DFT results

Calculations on WPt (space group No. 123) (-4.5% strain along the [110] axis, no transverse cell relaxation) with revPBE+SOC yield a D(E) averaged from about 0.2 eV below to about 0.2 eV above EF of 0.645 states/eV per atom and a ⟨vF⟩ of 4.721 10⁵ m/s.
Calculations on ordered PtSe1.5Te0.5 (space group No. 156) (-2.4% (0001) biaxial strain) with vdW-DF-C09 yield a D(E) averaged from about 0.2 eV below to about 0.2 eV above EF of 0.569 states/eV per atom, an elastic strain energy of 10.39 meV/atom and an average of the two in-plane principal stresses (tension taken as positive) of -3.127 GPa.